HSE06 gives PtIrRh₆ (P4/mmm, no. 123) (superlattice with a 1 + 1 repeat) (remark: doubtful: it includes the strain energy of another functional's geometry) a ΔHf of -0.02 eV atom⁻¹.

r²SCAN predicts that Sn₂Sr₆O (P-3m1, no. 164) has a ΔHf of -1.11 eV atom⁻¹.

rSCAN predicts that Zn₂Au (Fm-3m, no. 225) has a cell volume per atom of 18.1 Å³ per atom.

PBEsol gives AuIn (P63/mmc) a C33 of 135.5 GPa, a C44 of 37.00 GPa and an isotropic Poisson ratio (VRH) of 0.437.

r²SCAN gives Rh₃Ir₃Gd₂C₂ (R-3m, no. 166) (superlattice with a 1 + 1 repeat) (remark: doubtful: it includes the strain energy of another functional's geometry) a ΔHf of -0.39 eV atom⁻¹.

MACE-MPA-0 (machine-learned potential) predicts that inverse Heusler CoMn₂Ge has a ΔHf of -0.17 eV atom⁻¹.

r2SCAN+D3(BJ) gives ScHBr₂ (P6₃/mmc, no. 194) a ΔHf of -1.68 eV atom⁻¹.

r²SCAN predicts that NiCoPtIr₃ (Pm, no. 6) (superlattice with a 1 + 1 repeat) has a DOS within ~0.4 eV of EF of 1.098 states/eV per atom, a spin polarization near the Fermi level of -21.54 % and a highest spin moment of any atom of 2.138 μ_B.

HSE06 gives Pb₃FeMn₂ (Cmmm, no. 65) a DOS within ~0.4 eV of EF of 0.314 states/eV per atom, a spin polarization near the Fermi level of 2.12 % and a highest spin moment of any atom of 3.924 μ_B.

r²SCAN gives CoFeMn₂ (Amm2, no. 38) (superlattice with a 1 + 1 repeat) a calculated density of 9.164 g/cc, an average nearest-neighbor distance of 2.335 Å, a unit cell dimension a of 3.842 Å, a lattice parameter b of 2.422 Å, a unit cell dimension c of 17.50 Å and a mean nearest-neighbour (NN) distance of cobalt for a coordination number of 11 of 2.407 Å.

r²SCAN predicts that Cd4SSeTe2 (I-4) has an orientationally averaged effective hole mass (harmonic average) of 0.257 m_e.

PET-OMat-S+D3(BJ) (machine-learned potential) predicts that CdHgTe2 (P3m1) (2 + 2 superlattice) has a cell volume per atom of 35.0 Å³ per atom.

PET-MAD-S 1.6 (machine-learned potential) gives LiSePS (Pm) an isotropic shear modulus μ (Hill approximation) of 21.97 GPa, a Young's modulus (Voigt–Reuss–Hill average) of 53.46 GPa, a maximum zone-centre vibrational frequency of the computational cell of 522.0 cm^-1, an isotropic Poisson ratio (VRH) of 0.217, a longitudinal sound speed in the polycrystalline material of 4.391 km/s and an isotropic aggregate VS of 2.641 km/s.

PET-MAD-S 1.6 (machine-learned potential) predicts that Ir₂TaScSb₂ (Pmn2₁, no. 31) has a ΔHf of -0.84 eV atom⁻¹.

r²SCAN predicts that Ti₃Zr₃Sc₂P₄ (Pmn2₁, no. 31) (superlattice with a 2 + 2 repeat) has a mean nearest-neighbour (NN) distance of zirconium for a coordination number of 5 of 2.727 Å.

HSE06 gives AgCuTh₂P₂O₂ (P-4m2, no. 115) (remark: doubtful: it includes the strain energy of another functional's geometry) a ΔHf of -2.07 eV atom⁻¹.

PBEsol gives Al₃Ni₂CoPtRu (R3m, no. 160) (superlattice with a 2 + 2 repeat) a calculated density of 9.214 g/cc, an average nearest-neighbor distance of 2.485 Å, a unit cell dimension a of 4.122 Å, a unit cell dimension c of 40.68 Å, a mean nearest-neighbour (NN) distance of ruthenium for a coordination number of 8 of 2.518 Å and a mean nearest-neighbour (NN) distance of platinum for a coordination number of 8 of 2.544 Å.

MS-PBEl predicts that In4TeS (C2/m) (2 + 2 superlattice) has a DOS within ~0.4 eV of EF of 0.311 states/eV per atom.

r²SCAN predicts that CoRu₃Sc₂ (R-3m, no. 166) has a ΔHf of -0.38 eV atom⁻¹.

r2SCAN-L predicts that molybdenum monophosphide (P6₃/mmc, no. 194) has a ΔHf of -0.58 eV atom⁻¹.

WC predicts that Zn₂NiCoSc₂ (Pmma, no. 51) (superlattice with a 2 + 2 repeat) has a DOS within ~0.4 eV of EF of 0.871 states/eV per atom.

PBEsol predicts that Cu2SiGeAs2S2 (R3m) (1 + 1 superlattice) has a ΔHf of -0.25 eV atom⁻¹.

r²SCAN gives CuZr₂P₂ (P6₃/mmc, no. 194) a DOS within ~0.4 eV of EF of 0.437 states/eV per atom.

r²SCAN predicts that SrBaS₆ (Pc, no. 7) (superlattice with a 2 + 2 repeat) has an orientationally averaged effective hole mass (harmonic average) of 1.042 m_e.

PBEsol+DMFT predicts that Pt₃Al₃Co₂Rh₄ (Cmmm, no. 65) (superlattice with a 1 + 1 repeat) has a maximum long-time d-shell magnetic moment in the paramagnetic phase of 0.968 μ_B, a largest equal-time local magnetic moment of any d shell of 1.659 μ_B and a mass enhancement m*/m of 1.692.

Experiment gives ZnO (P63mc) a = 3.24, c = 5.18 Å (298 K) and a density of 5.606 g/cm³ (zincite). HSE06 gives zincite (zinc monoxide) a unit cell dimension a of 3.250 Å, a unit cell dimension c of 5.222 Å, a calculated density of 5.658 g/cc, an average nearest-neighbor distance of 1.977 Å and a mean nearest-neighbour (NN) distance of zinc for a coordination number of 4 of 1.980 Å.

r2SCAN+D3(BJ) gives a sheet of Te2Se (two layers, turned 180°, Te over Te) (remark: doubtful) an electron affinity (EA) of 5.35 eV.

MS-B86bl gives Au₈PdAgSr₂ (P-6m2, no. 187) (superlattice with a 2 + 2 repeat) (remark: doubtful: it includes the strain energy of another functional's geometry) a ΔHf of -0.48 eV atom⁻¹.

r²SCAN predicts that Ni₂Ti₂SiGe (Pmc2₁, no. 26) (superlattice with a 4 + 4 repeat) has a mean nearest-neighbour (NN) distance of germanium for a coordination number of 9 of 2.513 Å.

PET-OMat-S (machine-learned potential) gives SrCaMgH6 (P-3m1) (2 + 2 superlattice) a cell volume per atom of 11.3 Å³ per atom.

PET-OMat-S (machine-learned potential) predicts that WFe3 (Cmcm) has an isotropic shear modulus μ (Hill approximation) of 68.86 GPa, a Young's modulus (Voigt–Reuss–Hill average) of 184.7 GPa, a maximum zone-centre vibrational frequency of the computational cell of 271.4 cm^-1, an isotropic Poisson ratio (VRH) of 0.341, a longitudinal sound speed in the polycrystalline material of 4.942 km/s and an isotropic aggregate VS of 2.425 km/s.

PBEsol+SOC predicts that Ga₂PdLaSi (Imm2, no. 44) has a DOS within ~0.4 eV of EF of 0.287 states/eV per atom.